Computed values

Task: estimate the r2SCAN+rVV10 result for H2O adsorbed on a free sheet of graphene (coverage 0.77 per nm², intact).
Answer: min. nonbonded d(H···C), H in adsorbate, C in surface 2.51 Å and largest change in d(O–H) from the free to the adsorbed molecule 0.002 Å